B5N2P2As (space group Imm2)
functional: r2SCAN
remark: doubtful
static εr: 12.2